Simulation summary

According to HSE06, Ga-site Fe near the a-HfO<sub>2</sub>/a-InGaZnO<sub>4</sub> interface (d<sub>int</sub> = 2.9 Å (in a-InGaZnO<sub>4</sub>, from interface #1)) (remark: one site in one model; shallow levels aren't counted) has a thermodynamically stable charge state with E<sub>F</sub> at the valence band maximum of amorphous InGaZnO<sub>4</sub> of 1 e and a defect charge state with the Fermi level at the conduction band edge of amorphous InGaZnO<sub>4</sub> of 0.00 e.
According to HISS, interstitial Ni in alpha-Al2O3 in R-3c (net spin 1 μB at charge +3 and 2 μB at charge +2) (remark: such values missed their lab check) has an emission linewidth at 0 K for electron capture by the +3 charge state of 0.87 eV.
According to HSE06 on r²SCAN+rVV10 geometries, polar orthorhombic (Pca21) Hf<sub>0.5</sub>Zr<sub>0.5</sub>O<sub>2</sub> with La on 6.25% of the cation sites and Ta on 6.25% of the cation sites (ε = 0% (biaxial), (001) film, Hf<sub>14</sub>Zr<sub>14</sub>La<sub>2</sub>Ta<sub>2</sub>O<sub>64</sub> SQS supercell, uniform P reversal, spacer and polar layers trading places) has a calculated energy gap (at the transition state) of 5.49 eV.
According to r²SCAN+rVV10, the band of the bend of OH bonded to Si (the highest in wavenumber of 3 such; one mode per cell) at the reacting site before the step O-H* + Hf(NEtMe)4 → O-Hf(NEtMe)3* + HNEtMe on SiO<sub>2</sub> (amorphous, surface OH: 4.1 nm⁻²) (A<sub>cell</sub> = 1.5 nm²) (remark: such values missed their lab check in r2SCAN+rVV10; one small patch, and a learned potential made the glass) has a vibrational frequency in the harmonic approximation of 1142 cm-1 and a harmonic vibrational frequency upon H-to-D isotopic substitution of 856 cm-1.
At the HSE06-D3(BJ)//r²SCAN+rVV10 level, the reaction Si-H* + CoCp(CO)2 → Si-Co(CO)2* + CpH (ligand exchange on a hydrogen-ended surface) on Si(100)-(2×1), with one H on each dimer atom (1.18 nm² cell) (remark: not checked against measurements; the saddle covers only part of the step) shows an E<sub>a</sub> (relative to the adsorbed state) of 1.52 eV, an apparent barrier referenced to separated reactants of 1.03 eV, a barrier for the back reaction of the adsorbed products of 1.65 eV and an overall reaction barrier, maximum energy rise from any state to a subsequent state, including product desorption of 1.52 eV.
According to ωB97X-D3(BJ), gaseous MgH(NiPr2) (name: (diisopropylamido)hydridomagnesium) has a Mg–H distance (center to ligand) of 1.701 Å, a Mg-N internuclear distance of 1.908 Å and a H–Mg–N valence angle of 180 deg.
At the r²SCAN+rVV10 level, a surface As atom (bonded to In, and to 2 O of the adsorbate; 0.5 Å above the adsorbate-free surface's top heavy atom) beside reacted O3 (split into O2 (on As and Ga) and O (on As and Ga)) on pristine In<sub>0.5</sub>Ga<sub>0.5</sub>As (110) facet (coverage 0.69 × 10¹⁴ cm⁻²) (remark: the alloy is an ordered stand-in; other products may be lower) shows an As–In bond length of 2.67 Å, a minimum As–O bond distance to the adsorbed species of 1.79 Å and a longest As–O bond length to the adsorbate of 1.85 Å.
According to LAK on r²SCAN geometries, a Zn atom (bonded to 4 O; 3.75 Å from the defect) at an O vacancy holding one H (charge -1; as H on metal; the missing O was bonded to 1 In and 3 Zn; nearest metals Zn at 1.9 Å, Zn at 2.1 Å, In at 2.3 Å, Zn at 2.4 Å and Zn at 2.8 Å) in amorphous indium zinc oxide with an atomic In:Zn ratio of 1:2 (remark: such values missed their lab check; a learned potential made the glass; it may ionize in a larger cell; metals trap two of the electrons, and in HSE06 such forms are almost never as stable as charge +1) has a ⁶⁷Zn quadrupolar coupling constant C_Q of -15.3 MHz.
According to LAK on r²SCAN geometries, an O atom (bonded to 3 Ga at 1.81 to 1.98 Å) in amorphous In-Ga oxide (In:Ga = 1:5) (defect-free, quenched sample 6) (remark: such values missed their lab check; a learned potential made the glass) has a ¹⁷O quadrupole coupling C_Q (eQV_zz/h) of 4.46 MHz.
At the harmonic transition-state theory on rev-vdW-DF2 level, the reaction Ir(cod)(Cp)* + O* → Ir(cod)* + cyclo[CH(O)CHCHCHCH]* on Ir(211) (cod: 1,5-cyclooctadiene) (remark: this method missed its lab check on barriers; the saddle is only one stage's, and another may be higher; the barrier may be far too high, as the path may not begin at the reactant's lowest pose; DFT didn't follow the whole path) shows a log10 k<sub>b</sub> (s⁻¹ per site, unit coverages) at 300 °C of -20.3.
At the PBEsol level, the band of the antisymmetric Mo-N stretch of N bonded to C and three Mo (the higher in wavenumber of 2 such; one mode per cell) at the reacting site after the step NMe2* → NMe* + CH3* (earlier: NMe2 is adsorbed alone) on bare Mo(110) surface (A<sub>cell</sub> = 1.1 nm²) (remark: not checked against measurements; the product may have lower forms) shows a per-cell infrared absorption intensity for light polarized normal to the surface of 0.0 km/mol.
According to HSE06, a vacancy–Nb defect pair (V<sub>O</sub>–Nb<sub>Hf</sub>) in m-HfO<sub>2</sub> (charge -2, spin 1/2, on the O site with 4 Hf at a mean 2.20 Å, about C1 symmetry, nucleus: Nb with 6 O at 2.08 to 2.36 Å, part of the defect and with the most spin) has a spin density integrated over the atom's Voronoi cell of 0.818 electrons, a s-projected spin magnetization within the atom's PAW sphere of 0.006 electrons, a N<sub>p</sub>↑ − N<sub>p</sub>↓ in the atom's PAW sphere of 0.008 electrons and a d-orbital spin population in the atom's PAW sphere of 0.734 electrons.
At the rev-vdW-DF2//r²SCAN+rVV10 level, the reaction NMe2* + H* → HNMe2 (ligand's removal by adsorbed hydrogen; following HNMe2 → NMe2* + H*) on bare Pt(111) surface (lateral cell area of 1.07 nm²) (remark: not checked against measurements; its electronic state is in doubt) shows a reaction barrier of 0.49 eV, a barrier for the back reaction of the adsorbed products of 1.20 eV and an overall reaction barrier, maximum energy rise from any state to a subsequent state, including product desorption of 1.44 eV.
At the rev-vdW-DF2//r²SCAN+rVV10 level, the reaction NH2(surface) + 1/2 Cl2(g) → Cl(surface) + 1/2 N2(g) + H2(g) on β-Si3N4(10-10) with 4.5 NH2 and 4.5 NH per nm², after replacing 3.0 NH2 per nm² by Cl (1.32 nm² cell) (remark: not checked against measurements) shows a mean energy change of the reaction on going from zero to this coverage of -0.24 eV.
At the HSE06-D3(BJ)//r²SCAN+rVV10 with a ωB97M-V cluster correction level, the etch step (*Ge)(*Si)(*SiH)GeH + HF(g) → (*Ge)(*Si)GeHF + *SiH2 (HF breaking the Ge-Si dimer bond) on Si0.5Ge0.5(100)-(2×1), with one H on each dimer atom (at the Ge that starts bonded to H at 1.54, Si at 2.40, Si at 2.46 and Ge at 2.44 Å, whose 2.46 Å bond breaks, 1.22 nm² cell) (remark: not checked against measurements; one random arrangement of the alloy) shows an initial-state adsorption energy E<sub>ad</sub> (negative for binding) of -0.20 eV and an energy change on forming the product from the separated reactants of -0.48 eV.
At the RPBE//rev-vdW-DF2 level, RhO(CH<sub>2</sub>CHCH<sub>2</sub>)* on Rh(100) (remark: the same calculation in rev-vdW-DF2 missed its lab check) shows an E<sub>f</sub> (vs. Rh(s), CH<sub>4</sub>(g), H<sub>2</sub>O(g), H<sub>2</sub>(g)) of 4.35 eV.